Simulation summary

* Nb9Pd25Ge2 (#71), middle pair: r2SCAN electronic DOS in a window of about ±0.4 eV centered on the Fermi energy 0.492 states/eV per atom, energy change ΔE on forming the pair from isolated defects 0.075 eV
* PtAg2Cu3 (#8), Pd atom occupying a Pt lattice site (Pd_Pt), 1-in-9 replacement: r2SCAN electronic DOS in a window of about ±0.4 eV centered on the Fermi energy 0.308 states/eV per atom
* ZrAuZn2(110) slab (#216), film 4.5 angstroms in thickness: HSE06 WF 4.20 eV
* Ga5SbAs2Se3 (#25): r2SCAN electron effective mass 0.10 m₀